Computed values

PBE+D3(BJ) run on Bi₂Te₂Se (No. 166), V_{Bi}⁰, 35-atom cell finished: mean outward NN displacement Δr around the defect = 0.012 Å, maximum displacement of a host atom from its unrelaxed position = 0.120 Å
PBEsol run on beta′-Ni₂TiAl, V_{Al}⁰, 32-atom cell finished: mean outward NN displacement Δr around the defect = -0.011 Å, maximum displacement of a host atom from its unrelaxed position = 0.042 Å
PBE+D3(BJ) run on HfSeTe (P3m1), neutral Te vacancy, 27-atom cell finished: mean outward NN displacement Δr around the defect = 0.281 Å, maximum displacement of a host atom from its unrelaxed position = 0.287 Å
r2SCAN run on B6P (R-3m), neutral B vacancy (next to 5 B and 1 P), 28-atom cell finished: mean outward NN displacement Δr around the defect = 0.025 Å, maximum displacement of a host atom from its unrelaxed position = 0.138 Å
LDA run on zinc-blende AlP, V_{P}⁰, 32-atom cell finished: mean outward NN displacement Δr around the defect = -0.174 Å, maximum displacement of a host atom from its unrelaxed position = 0.174 Å
PBEsol run on Zn3SSeTe (P3m1), neutral Te-on-Se antisite, 24-atom cell finished: mean outward NN displacement Δr around the defect = 0.118 Å, maximum displacement of a host atom from its unrelaxed position = 0.187 Å
PBE run on ordered Ga₁.₅Al₀.₅S₃ (No. 8), V_{S}⁰ (site 3 of 6), 30-atom cell finished: mean outward NN displacement Δr around the defect = -0.003 Å, maximum displacement of a host atom from its unrelaxed position = 0.834 Å
PBEsol run on HfZrCN (No. 160), V_{Hf}⁰, 28-atom cell finished: mean outward NN displacement Δr around the defect = 0.130 Å, maximum displacement of a host atom from its unrelaxed position = 0.150 Å
PBEsol run on GeSi₂O₆ (No. 5), Si_{Ge}⁰, 36-atom cell finished: mean outward NN displacement Δr around the defect = -0.121 Å, maximum displacement of a host atom from its unrelaxed position = 0.146 Å
PBEsol run on VZn₃ (No. 221), Vac_{Zn}⁰, 32-atom cell finished: mean outward NN displacement Δr around the defect = -0.028 Å, maximum displacement of a host atom from its unrelaxed position = 0.055 Å
r2SCAN run on InGaMgO₄ (No. 160), V_{Mg}⁰, 28-atom cell finished: mean outward NN displacement Δr around the defect = 0.151 Å, maximum displacement of a host atom from its unrelaxed position = 0.182 Å
LDA run on Pd6ZnHg (P-6m2), neutral Zn-on-Pd antisite (site 2 of 2), 24-atom cell finished: mean outward NN displacement Δr around the defect = -0.019 Å, maximum displacement of a host atom from its unrelaxed position = 0.119 Å
PBEsol run on Ga2AlN3 (Cmc21), neutral N vacancy (site 2 of 3), 24-atom cell finished: mean outward NN displacement Δr around the defect = -0.064 Å, maximum displacement of a host atom from its unrelaxed position = 0.086 Å
PBE run on cubic PdSe₂, V_{Se}⁰, 24-atom cell finished: mean outward NN displacement Δr around the defect = 0.014 Å, maximum displacement of a host atom from its unrelaxed position = 0.155 Å
r2SCAN run on wurtzite MgTe (P63mc), neutral Te vacancy, 36-atom cell finished: mean outward NN displacement Δr around the defect = -0.350 Å, maximum displacement of a host atom from its unrelaxed position = 0.467 Å
PBE+D3(BJ) run on InGaSSe (P-6m2), neutral S vacancy, 32-atom cell finished: mean outward NN displacement Δr around the defect = -0.116 Å, maximum displacement of a host atom from its unrelaxed position = 0.118 Å
PBE run on tetragonal perovskite PbTiO₃, V_{O}⁰ (1-fold site), 30-atom cell finished: mean outward NN displacement Δr around the defect = 0.095 Å, maximum displacement of a host atom from its unrelaxed position = 0.095 Å
PBEsol run on ordered Ge₀.₇₅Si₀.₂₅ (No. 156), V_{Ge}⁰ (site 2 of 9), 48-atom cell (remark: doubtful: the k-mesh, or the interpolation on it, may be too coarse) finished: mean outward NN displacement Δr around the defect = -0.347 Å, maximum displacement of a host atom from its unrelaxed position = 0.395 Å
PBE run on Ta₅AuS (No. 216), V_{S}⁰, 28-atom cell finished: mean outward NN displacement Δr around the defect = -0.094 Å, maximum displacement of a host atom from its unrelaxed position = 0.123 Å
PBE run on CoFe (C2/m), neutral Co vacancy (14-fold site), 24-atom cell finished: mean outward NN displacement Δr around the defect = -0.025 Å, maximum displacement of a host atom from its unrelaxed position = 0.070 Å
PBE run on cubic SrTiO₃ (No. 221), V_{Sr}⁰, 40-atom cell finished: mean outward NN displacement Δr around the defect = 0.077 Å, maximum displacement of a host atom from its unrelaxed position = 0.077 Å
PBE run on GaAl₂N₃ (No. 8), V_{N}⁰ (site 3 of 6), 36-atom cell finished: mean outward NN displacement Δr around the defect = -0.014 Å, maximum displacement of a host atom from its unrelaxed position = 0.042 Å
r2SCAN run on HfNbTi₂O₈ (No. 47), V_{O}⁰ (next to 1 Nb and 2 Ti), 36-atom cell finished: mean outward NN displacement Δr around the defect = -0.091 Å, maximum displacement of a host atom from its unrelaxed position = 0.405 Å
PBE run on Hf3TaNb2C6 (P-3m1), neutral Hf vacancy (site 2 of 2), 36-atom cell finished: mean outward NN displacement Δr around the defect = 0.069 Å, maximum displacement of a host atom from its unrelaxed position = 0.070 Å